Simulation summary

AcOsH5 (#63) | r²SCAN | electrons per atom (filled shells, H 1s) 1.1 | band centre from the valence band top (filled shells, H 1s) -4.08 eV
fluorite-type PtAl2 | r²SCAN | electrons per atom (filled shells, Pt 5d) 9.1 | band centre from the Fermi level (filled shells, Pt 5d) -4.40 eV | electrons per atom (filled shells, Al 3p) 2.0 | band centre from the Fermi level (filled shells, Al 3p) -3.86 eV
C18H24N2O10S2 (#2) | r²SCAN+rVV10 | electrons per atom (filled shells, C 2p) 2.8 | band centre from the valence band top (filled shells, C 2p) -4.87 eV | electrons per atom (filled shells, H 1s) 0.6 | band centre from the valence band top (filled shells, H 1s) -6.10 eV | electrons per atom (filled shells, O 2p) 4.8 | band centre from the valence band top (filled shells, O 2p) -3.48 eV
ZrIrBi (#216) | r²SCAN | electrons per atom (filled shells, Zr 4d) 3.0 | band centre from the valence band top (filled shells, Zr 4d) -2.10 eV | electrons per atom (filled shells, Ir 5d) 8.1 | band centre from the valence band top (filled shells, Ir 5d) -2.64 eV | electrons per atom (filled shells, Bi 6s) 1.6 | band centre from the valence band top (filled shells, Bi 6s) -11.52 eV